DFT results

At the r2SCAN+rVV10 level, Bi₃InS₆ in P2₁/m, No. 11 shows an average volume per atom of 24 Å^3/atom.